Compound & Symmetry & Functional & Result \\
\hline
K$_2$Mg$_2$PBi & P4mm & B3PW91 & computed smallest direct gap 1.806 eV \\
GaAu$_2$Cu$_9$ & P-3m1 & MACE-MPA-0 (machine-learned potential) & volume per atom 13.3 A^3/atom \\